DFT results

## N2O adsorbed on the clean Ir(111) surface, intact molecule, surface coverage 0.98 nm^-2
rev-vdW-DF2 results
remark: at best metastable, as a reacted form is lower in r2SCAN+rVV10
shortest interfacial N-Ir bond, adsorbate N to substrate Ir: 1.99 Å

## IrCl4⁻ formation by electron attachment to gas-phase IrOCl4 with loss of a neutral oxygen atom
B2GP-PLYP-D3(BJ)//ωB97X-D3(BJ) results
remark: not checked against measurements
thermodynamic threshold (T = 0 K): -1.21 eV